Calculated properties

alpha-EuB₃O₆ was studied in DFT (PBEsol), where its energy to lift an f electron into the empty bands, in the Hubbard-I limit equals 9.3 eV.